Within optPBE-vdW, AlCCo₂Ru (P4/mmm) is found to have a DOS within ~0.2 eV of EF of 0.517 states/eV per atom, a spin polarization near the Fermi level of -20.37 %, a maximum site-projected spin moment of 0.490 Bohr magnetons, a magnetocrystalline anisotropy energy E_MCA (positive favors an easy axis) of -0.007 meV per atom, a MCA energy density (+ easy axis, − easy plane) of -0.103 MJ/m³ and an orbital moment m_orb of the most strongly magnetic element of -0.004 Bohr magnetons.

Within HISS, GaPd₆ (R-3) is found to have a DOS within ~0.2 eV of EF of 0.468 states/eV per atom.

Within LAK, HfMoN₂ (P-6m2) (at p = 12 GPa) is found to have a DOS within ~0.2 eV of EF of 0.336 states/eV per atom.

CaCd (Fd-3m) was studied in WC, where its DOS within ~0.2 eV of EF equals 0.189 states/eV per atom and its Fermi-surface average of vF equals 5.050 10⁵ m/s.

Within OFR2, AlIrRh (Fmmm) is found to have a DOS within ~0.2 eV of EF of 0.574 states/eV per atom.

lutetium monoselenide (LuSe) (P6₃/mmc) (cell parameters taken from LuTe) was studied in DFT (PBEsol), where its DOS within ~0.2 eV of EF equals 0.383 states/eV per atom.

B₂HfNb (Amm2) (cell parameters taken from NbMoB₂) was studied in DFT (PBEsol), where its DOS within ~0.2 eV of EF equals 0.362 states/eV per atom and its Fermi-surface average of vF equals 5.036 10⁵ m/s.

FePbTi (P6₃/mmc) was studied in DFT (PBEsol) (remark: not the ground state), where its DOS within ~0.2 eV of EF equals 1.246 states/eV per atom and its spin polarization near the Fermi level equals -44.28 %.

Ag2CuAl4 (R-3m) was studied in r2SCAN meta-GGA, where its DOS within ~0.2 eV of EF equals 0.220 states/eV per atom.

CoAu2In2 (P3m1) was studied in r2SCAN+SOC, where its DOS within ~0.2 eV of EF equals 0.496 states/eV per atom, its maximum site-projected spin moment equals 1.641 Bohr magnetons and its maximum magnitude of the site-projected orbital moment equals 0.078 Bohr magnetons.

Within DFT-LDA, In2GeTe4 (I-4m2) is found to have a DOS within ~0.2 eV of EF of 0.630 states/eV per atom.

Within r2SCAN meta-GGA, CMgMoTi (P6₃mc) (cell parameters taken from TiMoInC) is found to have a DOS within ~0.2 eV of EF of 0.685 states/eV per atom.

Within r2SCAN+rVV10, γ-molybdenum monocarbide (P-6m2) is found to have a DOS within ~0.2 eV of EF of 0.196 states/eV per atom and a Fermi-surface average of vF of 5.824 10⁵ m/s.

Within r2SCAN+rVV10, GeSiV₆ (Pm-3) (at p = 6 GPa) is found to have a DOS within ~0.2 eV of EF of 1.397 states/eV per atom.

AlOs₃ (Fm-3m) was studied in vdW-DF-cx, where its DOS within ~0.2 eV of EF equals 1.051 states/eV per atom and its Fermi-surface average of vF equals 2.561 10⁵ m/s.

Y2MnCo3 (R-3m) was studied in N12, where its DOS within ~0.2 eV of EF equals 0.985 states/eV per atom, its spin polarization near the Fermi level equals -2.07 % and its maximum site-projected spin moment equals 2.155 Bohr magnetons.

CdFe₂Si (P4/mmm) was studied in WC, where its DOS within ~0.2 eV of EF equals 0.943 states/eV per atom, its Fermi-surface average of vF equals 2.904 10⁵ m/s, its spin polarization near the Fermi level equals -50.98 % and its maximum site-projected spin moment equals 1.153 Bohr magnetons.

Within vdW-DF3-opt2, AlMo₃ (Fm-3m) is found to have a DOS within ~0.2 eV of EF of 0.840 states/eV per atom, a Fermi-surface average of vF of 4.459 10⁵ m/s, a Voigt–Reuss–Hill shear modulus of 63.74 GPa, a polycrystalline Young's modulus (Hill) of 174.5 GPa, a C11 of 264.4 GPa and a C12 of 200.9 GPa.

Within HSEsol, alpha-tungsten carbide is found to have a DOS within ~0.2 eV of EF of 0.092 states/eV per atom.

La₃Ru₂Si₃ (C2/m) (cell parameters taken from La₃Ru₂Ge₃) was studied in DFT (PBEsol), where its DOS within ~0.2 eV of EF equals 0.520 states/eV per atom.

Ir₂Pd₃RuSi₃ (Amm2) was studied in DFT (PBEsol), where its DOS within ~0.2 eV of EF equals 0.581 states/eV per atom, its Voigt–Reuss–Hill shear modulus equals 69.17 GPa, its polycrystalline Young's modulus (Hill) equals 188.9 GPa, its isotropic Poisson ratio (VRH) equals 0.366, its longitudinal sound speed in the polycrystalline material equals 5.254 km/s and its speed of sound (shear waves, polycrystal) equals 2.418 km/s.

Within DFT (PBEsol), Co₄HfSc₃ (Pmmm) is found to have a DOS within ~0.2 eV of EF of 0.520 states/eV per atom, a spin polarization near the Fermi level of 32.67 % and a maximum site-projected spin moment of 0.487 Bohr magnetons.

Within r2SCAN meta-GGA, CoHg₄Y₅ (P4/mmm) is found to have a DOS within ~0.2 eV of EF of 0.694 states/eV per atom, a spin polarization near the Fermi level of 2.79 % and a maximum site-projected spin moment of 1.633 Bohr magnetons.

Within DFT (PBEsol), LiSc4Co2 (R-3m) (on the lattice of LiSc4Ir2) is found to have a DOS within ~0.2 eV of EF of 0.972 states/eV per atom, a Voigt–Reuss–Hill shear modulus of 13.19 GPa, a polycrystalline Young's modulus (Hill) of 36.92 GPa, a C11 of 77.29 GPa, a C12 of 47.54 GPa and a C13 of 57.91 GPa.

Within rSCAN, Ag₃AsSe₄ (P-43m) (remark: doubtful) is found to have a DOS within ~0.2 eV of EF of 0.375 states/eV per atom.

Within r2SCAN+SOC, CHf₃In (Cmcm) is found to have a DOS within ~0.2 eV of EF of 0.497 states/eV per atom.

Within DFT-LDA, WAs2 (I4/mcm) is found to have a DOS within ~0.2 eV of EF of 0.625 states/eV per atom.

Cr₇Pb (I4/mmm) (cell parameters taken from Cr₇Ga) was studied in DFT (PBEsol) (remark: doubtful), where its DOS within ~0.2 eV of EF equals 0.757 states/eV per atom, its spin polarization near the Fermi level equals -7.60 %, its Voigt–Reuss–Hill shear modulus equals 109.7 GPa, its polycrystalline Young's modulus (Hill) equals 291.2 GPa, its C11 equals 452.8 GPa and its C12 equals 205.2 GPa.

Ga₄Ir₂Sc (R-3m) was studied in optB88-vdW, where its DOS within ~0.2 eV of EF equals 0.493 states/eV per atom.

Ag₅Sn₂ (P-1) was studied in DFT (PBEsol), where its DOS within ~0.2 eV of EF equals 0.321 states/eV per atom.

S₄Te₂V₂Zr (P-3m1) (cell parameters taken from Hf₂ZrS₄Te₂) was studied in rev-vdW-DF2, where its DOS within ~0.2 eV of EF equals 0.676 states/eV per atom, its spin polarization near the Fermi level equals 80.07 % and its maximum site-projected spin moment equals 1.368 Bohr magnetons.

Within r2SCAN meta-GGA, Y2Hf3N4 (P-3m1) (on the lattice of Sc2Hf3N4) (remark: doubtful) is found to have a DOS within ~0.2 eV of EF of 0.294 states/eV per atom.